DFT results

- Sn2PbSi5 (P-42m), under uniaxial strain of -2.25% in the [001] direction, other dimensions fixed: PBEsol+SOC N(E) within ~0.2 eV of E_F 0.030 states/eV per atom
- TiPtNiZn (I-4m2), -2.25% axial strain in the [100] direction: WC (remark: doubtful: the average over energy may be far from the value at the Fermi level itself, and can even change the other way) N(E) within ~0.2 eV of E_F 0.634 states/eV per atom
- Ca2IrCdC (P4/mmm): SCAN N(E) within ~0.2 eV of E_F 0.408 states/eV per atom
- RuAgO3 (Pmmm): BEEF-vdW N(E) within ~0.2 eV of E_F 0.626 states/eV per atom
- MgZr2Rh3 (P4/mmm), lattice fixed to that of MgTi2Rh3: HSE06 N(E) within ~0.2 eV of E_F 0.469 states/eV per atom
- TiAl3 (Pm-3m), lattice fixed to that of TiRu3: r2SCAN-L N(E) within ~0.2 eV of E_F 0.540 states/eV per atom, average Fermi velocity 5.362 10⁵ m/s
- GePb3C3Sn (R3m): HSE06 N(E) within ~0.2 eV of E_F 0.247 states/eV per atom
- CrB-type VB (Cmcm): revTPSS N(E) within ~0.2 eV of E_F 0.295 states/eV per atom, average Fermi velocity 4.045 10⁵ m/s
- CoS2 (Pnnm): PBEsol N(E) within ~0.2 eV of E_F 0.546 states/eV per atom, spin polarisation in the vicinity of the Fermi level 28.20 %, largest local magnetic moment (spin contribution) 0.775 μB; vs expt.: CoS2 (pyrite type, Pa-3): ordered moment 0.882 μB (single crystal, for Co, 20 K, unpolarised neutron diffraction)
- MgCu2Ga (P4/mmm), +3.6% shear deformation between [100] and [001]: AM05 N(E) within ~0.2 eV of E_F 0.269 states/eV per atom, average Fermi velocity 10.74 10⁵ m/s, ΔE vs. the undeformed cell 3.762 meV per atom, shear stress component 2.459 GPa
- MoCoP (P-62m): HSE06 N(E) within ~0.2 eV of E_F 0.246 states/eV per atom
- InMg5 (P4/mmm): BEEF-vdW N(E) within ~0.2 eV of E_F 0.431 states/eV per atom